Q: What does PBE give for an isolated sheet of Zr₂Hf₂S₄TeSe₃?
A: The average electron effective mass is 0.35 m₀.

Task: estimate the PBE result for BaSrTi2O6 in Fm-3m.
Answer: average electron effective mass 0.60 m₀

Q: What does r²SCAN+D3(BJ) give for an isolated sheet of Zr₃Hf₂S₁₀ in C2/m (2 layers) (remark: doubtful: differences from other cells or methods may come from unequal k-meshes, smearings or other settings)?
A: The average electron effective mass is 0.54 m₀.

Q: What does r2SCAN give for Si₃GeSn₂ in Imm2?
A: The average electron effective mass is 0.27 m₀.

Q: What does optB88-vdW give for an isolated sheet of 3R-MoSe₂ in R3m (4 layers)?
A: The average electron effective mass is 0.56 m₀.

Q: What does rSCAN give for an isolated sheet of ε-InSe in P6̄m2 (3 layers)?
A: The average electron effective mass is 0.16 m₀.

Task: estimate the PBEsol result for GaAlO3 in R32.
Answer: average electron effective mass 0.31 m₀

Task: estimate the PBE+D3(BJ) result for an isolated sheet of Bi₂Te₃ in R3̄m (3 layers).
Answer: average electron effective mass 0.08 m₀

Q: What does PBE+D3(BJ) give for SnPtS4 in P2/m?
A: The average electron effective mass is 0.47 m₀.

Task: estimate the PBEsol result for ScIn3O6 in R3.
Answer: average electron effective mass 0.27 m₀

Task: estimate the LDA result for an isolated sheet of Mo₄S₆TeSe.
Answer: average electron effective mass 0.49 m₀

Q: What does PBE+D3(BJ) give for an isolated sheet of WSSe in R3m (1 layer) (remark: doubtful)?
A: The average electron effective mass is 0.62 m₀.

Task: estimate the LDA result for Cs2SnBr3I3 in Fmm2.
Answer: average electron effective mass 0.31 m₀

Q: What does PBE give for Sb₄Se₃Te₃ in C2/m (remark: doubtful: the gap is so narrow that the bands may be inverted)?
A: The average electron effective mass is 0.11 m₀.

Task: estimate the mBJ result for PdKCsF₆ in F4̄3m (remark: doubtful).
Answer: average electron effective mass 6.15 m₀

Task: estimate the WC result for Na₈Se₃S in Pm3̄m.
Answer: average electron effective mass 0.24 m₀